Computed values

orthorhombic thallium silver aluminum hydride Tl$_{4}$AgAlH$_{8}$ (Cmmm)
functional: GGA-PBE
volume per atom: 18.4 Å3/atom

monoclinic ordered Rb$_{0.5}$K$_{0.5}$Re$_{2}$As$_{2}$ (C2/m), (010) in-plane biaxial strain of +1%
functional: SevenNet-0 (machine-learned potential)
remark: doubtful: it relaxed to a cell whose proportions differ from the given one's by over 8%
volume per atom: 24.0 Å3/atom

trigonal strontium zirconium hafnium oxide Sr$_{3}$Zr$_{2}$HfO$_{9}$ (P-3m1)
functional: MACE-MPA-0 (machine-learned potential)
volume per atom: 14.6 Å3/atom

trigonal niobium zirconium nitride NbZr$_{2}$N$_{3}$ (P-3m1)
functional: GGA-PBEsol
volume per atom: 11.3 Å3/atom

orthorhombic Cu-Zr compound CuZr (Cmcm)
functional: MEAM (force field)
remark: doubtful: it relaxed to a cell whose proportions differ from the given one's by over 8%
volume per atom: 17.6 Å3/atom

monoclinic ordered Mg$_{0.5}$Cd$_{0.5}$GeO$_{2}$ (Pm)
functional: GGA-PBE
volume per atom: 18.1 Å3/atom

monoclinic ordered In$_{0.4}$Ga$_{0.4}$Al$_{0.2}$As (Cm), +0.5% strain applied along the [001] axis
functional: r²SCAN
volume per atom: 25.0 Å3/atom

CuAu-type NaBi, at 0.5 GPa
functional: GGA-PBE
volume per atom: 28.8 Å3/atom

HfGeSi2O8 (P1)
functional: GGA-PBEsol
volume per atom: 10.0 Å3/atom

Mn2Te3 (R-3c), -0.8% biaxial strain in the (0001) plane
functional: GGA-PBEsol
remark: doubtful
volume per atom: 21.8 Å3/atom

trigonal ordered In$_{0.5}$Ga$_{0.5}$As$_{0.75}$Sb$_{0.25}$ (P3m1)
functional: PET-OMat-S (machine-learned potential)
volume per atom: 28.4 Å3/atom

ψ-Au$_{3}$In$_{2}$, (0001) in-plane biaxial strain of -1.2%
functional: PET-MAD-S 1.6 (machine-learned potential)
volume per atom: 21.1 Å3/atom